Br2ICl (C2/m), +1.5% biaxial strain in the (001) plane; r²SCAN+D3(BJ) (remark: doubtful: it relaxed to a cell whose proportions differ from the given one's by over 8%); calculated band gap Eg: 1.32 eV
Ca3BiBrCl2 (P4/mmm); HSE06; calculated min. direct gap: 2.559 eV; direction-averaged hole mass mh (harmonic mean): 0.357 mₑ
Fe₂LaSi (#166); r2SCAN; volume: 18.8 Å³ per atom
YAuTe₂ (#160); HSE06+D3(BJ) (remark: without LO-TO splitting); top zone-centre optical mode: 231 cm^-1
Ru₂CaSiGe (#107); HSE06; volume: 17.3 Å³ per atom
ScInGa2N4 (C2/m); vdW-DF-cx (remark: doubtful: it includes the strain energy of another functional's geometry); heat of formation: -0.72 eV atom⁻¹
AlGa₂In₂P₅ (#119); GFN1-xTB (tight binding); compression modulus: 72 GPa
TiGeO4 (C2/m); SevenNet-0 (machine-learned potential); volume: 11.3 Å³ per atom
TiCrSi3C5 (P3m1); SevenNet-0 (machine-learned potential) (remark: without LO-TO splitting); top zone-centre optical mode: 794 cm^-1
InGa4P2Sb3 (R3m); HSE06; heat of formation: -0.27 eV atom⁻¹
AgHSe (#39), (100) in-plane biaxial strain of +3%; r²SCAN+D3(BJ); E(ε) − E(0): 2.645 meV atom⁻¹; mean in-plane stress σ∥ (positive = tensile): 0.643 GPa
In₃Sc₅N₈ (#47); r²SCAN0; calculated min. direct gap: 2.832 eV
SnMgSe₂ (#164), using the MgGeSe₂ cell parameters; vdW-DF-cx; calculated band gap Eg: 0.25 eV
Al2Se5 (I4/m), +1% biaxial strain in the (001) plane; PBEsol+D3(BJ)-ATM (remark: without LO-TO splitting); top zone-centre optical mode: 406 cm^-1
RhIr₃ (#221); r2SCAN (remark: without LO-TO splitting); top zone-centre optical mode: 210 cm^-1
ScLu₃C₂Cl₄ (#6); rVV10 (remark: doubtful: it relaxed to a cell whose proportions differ from the given one's by over 8%); heat of formation: -1.69 eV atom⁻¹
Ga₃In₂N₅ (#44); PBEsol; compression modulus: 162 GPa
TiHf₂S₅Se (#8); r²SCAN+D3(BJ); volume: 21.8 Å³ per atom
MgGeP2 (I-42d); r2SCAN; lattice parameter a: 5.757 Å; c: 10.62 Å; calculated density: 3.000 g/cc; mean NN distance: 2.382 Å; average distance from Ge to its 4 nearest neighbors: 2.331 Å; vs expt.: MgGeP2 (sphalerite, F-43m): density 2.92 g/cm³ (298 K, X-ray)
AgMn₃As (#115); HSE06 (remark: doubtful: it relaxed to a cell whose proportions differ from the given one's by over 8%); magnetization M: 0.00 μB/atom
AlInPAs (#156), uniaxial strain ε = -1.5% along [11̄00]; N12; volume: 23.4 Å³ per atom
PtIrMg₄Si₂ (#187); r2SCAN; calculated density: 6.713 g/cc; mean NN distance: 2.626 Å; lattice parameter a: 4.223 Å; c: 8.660 Å; ⟨dNN⟩ (Si site, 3-fold coordination): 2.438 Å
SnCa₃Te₄ (#221); SG4; volume: 31.3 Å³ per atom
In₃Co₃Pd₂ (#189); SOGGA11; magnetization M: 0.51 μB/atom
In₃Zn₃Co₃Zr₂Hf (#44), (001) in-plane biaxial strain of +1%; PET-MAD-S 1.6 (machine-learned potential); minimum optical phonon frequency ω_min at the Γ point (imaginary modes negative): 48.19 cm^-1
4H-germanium carbide (#186); r2SCAN; calculated density: 5.891 g/cc; mean NN distance: 1.977 Å; lattice parameter a: 3.227 Å; c: 10.58 Å; ⟨dNN⟩ (Ge site, 4-fold coordination): 1.979 Å
AuCoP (#129); HISS+SOC; volume: 13.6 Å³ per atom
Li₄NaNBr₂ (#166); WC; calculated min. direct gap: 1.444 eV
GaAlCo₄Fe₂C₂ (#139); PBEsol+SOC; magnetization M: 0.21 μB/atom
Zr3Ga5 (Pmmm); PBEsol; compression modulus: 111 GPa
AlB₄N₅ (#119), (001) in-plane biaxial strain of -1.5%; HLE17; calculated min. direct gap: 5.059 eV
Sc₂La₆SO (#225); MACE-MPA-0 (machine-learned potential); compression modulus: 52 GPa